Computed values

At the optB88-vdW//r2SCAN+rVV10 level, a full inhibitor layer of butyltrihydroxysilane (bound by Si(nBu)(OH)3 + H* → SiC4H11O2* + H2O) on amorphous SiO2 with 4.1 OH per nm² (1.45 nm² cell, 2.8 molecules per nm²) (remark: r2SCAN+rVV10 missed its lab check on layers' densities and losses; one patch of a glass that a learned potential made; the slab has a lower form) shows a mean reaction energy per molecule of -1.00 eV and a reaction energy of putting back the most weakly held molecule of -1.11 eV.